Simulation summary

[r²SCAN+rVV10] Cs2OsCl4F2 (space group I4/mmm, tetragonal): ab-plane hole mass = 1.7 m_0
[r2SCAN] Na2LiIrH6 (space group P-3m1): ab-plane hole mass = 11 m_0, hole eff. mass (c direction) = 21 m_0
[r²SCAN+rVV10] Cu(O2)F3 (space group P2/m): hole effective mass along [101] = 5.8 m_0, hole effective mass along the b axis = 8.6 m_0
[r²SCAN+rVV10] NbTeSeI2 (space group C2/m): effective mass of holes at an angle of 2° to [101] = 1.1 m_0, hole effective mass along the b axis = 1.9 m_0, effective mass of holes at an angle of 3° to [10−1] = 3.1 m_0